Computed values

We ran r²SCAN ΔSCF on r²SCAN+rVV10 geometries on a Ga atom (bonded to 3 N) of gaseous tris(dimethylamido)gallium (Ga(NMe2)3) (isolated molecule) (remark: its lab check passed, but lacked some of these elements; its calibration, in a metal, may not carry over) and found that its Ga 2p3/2 photoelectron peak position on a vacuum-referenced binding-energy scale calibrated with one experimental line is 1122.61 eV.
When the silicon-germanium bond oxidation reaction between HO2⁻(aq) and Si(OSiH3)(GeH3)2-GeH3 (cluster representation of SiGe with its native oxide on top) (3 more waters included explicitly, 1 mol dm⁻³ etchant, oxidation proceeds stepwise) is calculated with PBE0-D3(BJ)/SMD//B3LYP-D4 (remark: this method missed its lab check), the ΔGRC relative to isolated reactants (T = 25 °C) is 25.1 kJ mol⁻¹, the ΔG(INT) vs. separated reactants (adduct, 25 °C) is 8.2 kJ mol⁻¹, the relative Gibbs energy of TS2 at 25 °C (forming Ge–O, breaking Si–Ge and O–O, transferring H, separated reactants = 0) is 13.1 kJ mol⁻¹ and the Gibbs free energy of the product complex relative to the separated reactants at 25 °C is -427.8 kJ mol⁻¹.
When a Si vacancy adjacent to H at an interstitial site (V_Si–H_i) in 4H-SiC in P63mc, #186 (4H polytype, charge -1, spin 1, on the hexagonal site of Si, about C3v symmetry, nucleus: Si with 4 C at 1.83 to 1.90 Å, 1.83 Å from the atom with the most spin, mean of 3 alike) is calculated with PBEsol on HSE06 geometries, the atomic spin population (Voronoi partitioning) is 0.007 electrons.
We ran HSE06 ΔSCF on r²SCAN+rVV10 geometries on a surface Hf atom (bonded to 5 O and 2 F; 1.4 Å below the surface's top heavy atom; one of 4 alike) of fluorine-terminated m-HfO2(001) with a bridging F density of 7.6 nm⁻² (remark: its lab check passed, but had no case like this; one of several forms of this termination; the surface is metastable, as it has a lower form; its calibration, in a metal, may not carry over; less sure for a transition metal in a compound) and found that its Hf 4f7/2 photoelectron peak position on a vacuum-referenced binding-energy scale calibrated with one experimental line is 22.91 eV.
We ran transition-state theory on r²SCAN-D4//PBE0-D3(BJ) on the gas-phase reaction TeH(NHtBu) → Te + tBuNH2 (remark: not checked against measurements; the products need a change of spin) and found that its common logarithm of the unimolecular rate coefficient in the high-pressure limit (s⁻¹), 200 °C is -1.4, its common logarithm of the unimolecular rate coefficient in the high-pressure limit (s⁻¹), 300 °C is 1.2 and its common logarithm of the unimolecular rate coefficient in the high-pressure limit (s⁻¹), 400 °C is 3.0.
We ran DD-PBE0 on nitrogen substituting for oxygen in amorphous indium gallium zinc oxide (In:Ga:Zn = 2:3:1) (on a host O site, original nearest neighbours Ga (1.84 Å), Ga (1.87 Å) and In (2.07 Å)) (remark: a learned potential made the glass; not checked against measurements, and a related check on crystals missed; one site in one model) and found that its energy of the oxygen vacancy filling reaction with half a molecule of N2 (defect charge 0 unfilled and -1 filled, Fermi level at the conduction band minimum, negative if favoured) is -0.19 eV and its energy of the oxygen vacancy filling reaction with half a molecule of N2 (defect charge +2 unfilled and -1 filled, Fermi level at the conduction band minimum, negative if favoured) is -2.67 eV.
When O vacancy decorated with 2 H atoms near the amorphous HfO2/amorphous InGaZn4O7 interface (in the amorphous InGaZn4O7, 0.9 Å away from interface 2) is calculated with DFT (r2SCAN) (remark: one site in one model; the glass itself may hold the carrier; the passivant doesn't stay bonded at the defect; a nearby site is lower; a lower state of another sort isn't counted; includes a wider rearrangement of the stack; the same calculation in HSE06 missed its lab check), the (+4/+2) charge transition level above the VBM of amorphous InGaZn4O7 is 0.40 eV.
When the reaction Ru(acac)2(CO)2 → Ru(acac)2(CO)* + CO* (Ru(acac)2(CO)2 = bis(acetylacetonato)dicarbonylruthenium) on clean ruthenium (0001) surface (cell footprint 1.57 nm²) is calculated with r²SCAN+rVV10 (remark: this method missed its lab check on barriers), the ETS relative to the separated reactants is -3.82 eV.
When dissociative electron attachment to gas-phase MoOCl4 yielding Cl⁻ and MoOCl3 is calculated with CCSD(T)//ωB97X-D3(BJ) (remark: not checked against measurements; some of this molecule's thresholds have a large triples correction), the thermochemical reaction threshold ΔE(0 K) is -1.50 eV.
When hydrogen interstitial close to the amorphous Al2O3/amorphous In3GaZn2O8 interface (5.8 Å from interface 1 in a-Al2O3, bonded to 1 O for q = +1 and to 2 Al for q = -1) is calculated with HISS (remark: one site in one model; shallow levels aren't counted; its depth differs with its charge), the charge state stable throughout the band gap of amorphous In3GaZn2O8 is 1 e.
When the reaction O-H* + CoCp2 → O-Co(C5H5)* + CpH (CoCp2 = bis(cyclopentadienyl)cobalt) at a full inhibitor layer of (dimethylamino)trimethylsilane (bound by SiMe3(NMe2) + H* → SiC3H9* + C2H7N; 2.8 per nm²), less one molecule per cell, on a-SiO2 with a surface OH coverage of 4.1 per nm² (lateral cell area 1.45 nm², under 10 Pa of gas) is calculated with transition-state theory on optB88-vdW//r²SCAN+rVV10 (remark: not checked against measurements; one patch of a glass that a learned potential made; the slab has a lower form; with estimated vibrations), the Arrhenius activation energy Ea with the adsorbed state as initial state, T = 250 °C is 1.45 eV, the log10 of the rate constant from the adsorbed state in s⁻¹ at 250 °C is -3.1, the log10(k_rev/s⁻¹) at 250 °C is 6.9, the Ea for desorption of the gaseous product (Arrhenius, 250 °C) is 0.99 eV, the lg(k_des/s⁻¹) for gaseous product desorption, T = 250 °C is 9.2 and the log10 of the reaction probability per surface collision at 250 °C is -11.4.
When the gas-phase reaction ZrMe(NMe2)3 → Zr(NMe2)3 + Me is calculated with ωB97M(2)//PBE0-D3(BJ) (remark: not checked against measurements), the bond dissociation energy at 298 K (as an enthalpy) is 310.4 kJ mol⁻¹.